First-principles data

r2SCAN gives trigonal Al₂La₃O₉Ti (space group P3̄m1) (+3% biaxial strain in the (11-20) plane) a lattice constant a of 5.521 Å, a lattice constant c of 6.847 Å, a density of 6.258 g/cm³, a mean distance to the nearest neighbour of 2.056 Å, a shortest distance from Al to its first shell of neighbours of 1.883 Å and a longest distance from Al to its first shell of neighbours of 1.969 Å.
rVV10 gives orthorhombic CrGeO₃ (space group Pmma) (spins ferromagnetic) (remark: doubtful) a lattice constant a of 8.295 Å, a lattice constant b of 3.101 Å and a lattice constant c of 4.837 Å.